Calculated properties

## adsorbate-free Ir (111) facet, intact adsorbed InCl3, adsorption density 0.98 nm⁻²
r²SCAN on r²SCAN+rVV10 geometries results
remark: at best metastable, as a reacted form is lower
Φ (with adsorbate): 6.07 eV